Computed values

C₂SiV (No. 156) (+1.6% equibiaxial strain in (0001)) was studied in r2SCAN+rVV10, where its calculated VBM–CBM gap equals 0.00 eV.